At the r2SCAN level, ZnIr2Sr2 (space group Immm) shows a B0 of 81 GPa.
According to r2SCAN+rVV10, La3NSe2 (space group C2/c) has a Fermi-level density of states of 0.42 per eV per atom.
At the r2SCAN level, Cr2YS4 (space group Imma) shows a largest spin magnetic moment in an atom-centered sphere of 3.31 Bohr magnetons and an E(best non-AM order) − E(best AM order) of -19 meV per magnetic atom.
According to r2SCAN, Mg5Pd (space group Pmma) has an imaginary dielectric function ε2 (interband only) at 0.5 eV of 111, an imaginary dielectric function ε2 (interband only) at 0.75 eV of 54, an imaginary dielectric function ε2 (interband only) at 1 eV of 39, an imaginary dielectric function ε2 (interband only) at 1.25 eV of 32, an imaginary dielectric function ε2 (interband only) at 1.5 eV of 30 and an imaginary dielectric function ε2 (interband only) at 2 eV of 12.
At the r2SCAN level, AlZrMg (space group P-62m) shows a 450 nm reflectance of 50 %, a 550 nm reflectance of 57 %, a 633 nm reflectance of 55 % and a 650 nm reflectance of 55 %.
According to r2SCAN, CuPdSr (space group P-6m2) has an unscreened Drude ħω_p of 4.96 eV, a smallest eigenvalue of the unscreened plasma frequency tensor of 3.63 eV, a lowest plasmon excitation energy of 7.15 eV, an interband threshold energy Eib of 0.57 eV, a solar absorptance of an opaque sample of 49 % and a light transmittance τv of a 10 nm layer of 34 %.
At the r2SCAN level, Bi2MnRhO8 (space group Cmmm) shows a modulus of the manganese nuclear quadrupole coupling e²Qq/h of 29.2 MHz, a maximum manganese nuclear quadrupole resonance (NQR) frequency of 8.24 MHz, a principal component of the electric field gradient at the rhodium site of -10.6 ×10²¹ V/m² and an asymmetry parameter η of the Rh EFG tensor of 0.97.
According to r2SCAN+rVV10, K4AgCl6 (space group P4/mnc) has an Ag–Cl nearest-neighbor distance of 2.41 angstrom and a K–Cl nearest-neighbor distance of 3.11 angstrom.